Simulation summary

| Crystal | Case | Theory | Remark | Result |
|---|---|---|---|---|
| amorphous In-Ga-Zn oxide (In:Ga:Zn = 5:1:3) | random O atom, defect-free | LAK with a full core hole on r2SCAN geometries | such values missed their lab check; a learned potential made the glass | mean O K-edge absorption threshold energy over the 3 sites coordinated to 2 In and 1 Zn (defined at 0.25 Mb, 1 eV broadening, energy axis calibrated on the measured ZnO peak) 531.16 eV; mean O K-edge absorption threshold energy over the 7 sites coordinated to 2 In and 2 Zn (defined at 0.25 Mb, 1 eV broadening, energy axis calibrated on the measured ZnO peak) 531.78 eV; O K-edge onset for O bonded to 3 In (σ = 0.25 Mb, 1 eV broadening, calibrated to expt. ZnO peak, avg. of 4 sites) 531.24 eV; mean O K-edge absorption threshold energy over the 5 sites coordinated to 3 In and 1 Zn (defined at 0.25 Mb, 1 eV broadening, energy axis calibrated on the measured ZnO peak) 531.57 eV; normalized first moment of the O K-edge absorption spectrum over 528–548 eV (1 eV broadening, calibrated to the measured ZnO peak, 32-site average) 538.36 eV; centroid energy Ec of the O K-edge X-ray absorption spectrum (integration window 528–548 eV, 1 eV broadening, measured ZnO peak as energy calibrant, smallest value for 32 sites) 537.92 eV |
| amorphous In-Ga-Zn oxide (In:Ga:Zn = 4:1:1) | O atom (neighbours Ga at 1.79 Å (which has 4 O), Zn at 1.90 Å (4 O), In at 2.06 Å (6 O)), defect-free, quenched sample 1, 1 eV broadening, energy scale calibrated to ZnO's measured peak | r2SCAN with a full core hole | such values missed their lab check; a learned potential made the glass | O K-edge onset energy (σ = 0.25 Mb) 532.49 eV; spectral centroid Ec of the oxygen K-edge absorption in the range 528 to 548 eV 538.79 eV; oxygen K-edge absorption peak energy (1st of 3 peaks) 534.3 eV; energy of the 2nd of 3 maxima in the oxygen K-edge X-ray absorption spectrum 539.0 eV; photon energy at the 3rd of 3 O K-edge absorption maxima 543.5 eV |
| amorphous InGaZnO4 of low density (4.75 g/cm³) | O atom (neighbours Zn at 1.90 Å (which has 3 O), Ga at 1.94 Å (4 O), Zn at 1.98 Å (4 O), In at 2.48 Å (6 O)), defect-free, quenched sample 2, 1 eV broadening, energy scale calibrated to ZnO's measured peak | r2SCAN with a full core hole | such values missed their lab check; a learned potential made the glass | O K-edge onset energy (σ = 0.25 Mb) 532.28 eV; spectral centroid Ec of the oxygen K-edge absorption in the range 528 to 548 eV 538.32 eV; oxygen K-edge absorption peak energy (1st of 2 peaks) 534.3 eV; energy of the 2nd of 2 maxima in the oxygen K-edge X-ray absorption spectrum 536.9 eV |
| a-InGaZnO (In:Ga:Zn = 5:1:6) | O atom (neighbours In at 2.09 Å (which has 5 O), In at 2.18 Å (6 O), In at 2.21 Å (5 O), Zn at 2.25 Å (4 O)), sample from quench run 3, no defects, structurally rearranged to lower energy, line broadening of 1 eV, absolute energy scale set by the measured peak of ZnO | r2SCAN with a full core hole | such values missed their lab check; a learned potential made the glass | O K-edge onset energy (σ = 0.25 Mb) 531.39 eV; spectral centroid Ec of the oxygen K-edge absorption in the range 528 to 548 eV 538.08 eV; oxygen K-edge absorption peak energy (1st of 2 peaks) 533.1 eV; energy of the 2nd of 2 maxima in the oxygen K-edge X-ray absorption spectrum 536.7 eV |